Computed values

Compound & Space group & Case & Theory & Remark & Calculated Eg [eV] \\
\hline
ULa2O6 & P-3m1 & (11-20) surface, 7.8 Å film & MGGAC & - & 1.89 \\
C2 Ga1 In1 V4 (11-20) & P-6m2 & 4.4 Å film & r2SCAN & - & 0.00 \\
Ag5Ga4 & I4/mmm & (110) surface, 7.0 Å film & HSE06 & - & 0.00 \\
Al2 As3 B1 (010) & Imm2 & 5.7 Å film & GW (G0W0 from r²SCAN) & - & 1.12 \\
Au1 C2 Nb4 Si1 (11-20) & P-6m2 & 7.9 Å film & HSE06 & - & 0.00 \\
Ca4Sb2N & I4/mmm & (100) surface, 11.8 Å film & HSE06 & - & 0.00 \\
Ba1 Ga2 Ge2 (110) & Cmcm & 12.2 Å film & r²SCAN+D3(BJ)+SOC & - & 0.00 \\
Co1 Ni3 Pt2 Ru1 & Imm2 & - & HSE06 & doubtful: the cell isn't fully relaxed & 0.00 \\
Hf2Ti2Se7Te & Pm & - & HSE06+D3(BJ) & - & 0.00 \\
CuAg3Al3 & R3 & - & r²SCAN+SOC & - & 0.00 \\
Ag1 Au2 Rh1 Sc4 (11-20) & R-3m & 9.4 Å film & PBEsol & - & 0.00 \\
Mo1 N2 (11-20) & P-6m2 & 14.4 Å film & vdW-DF3-opt1 & - & 0.00 \\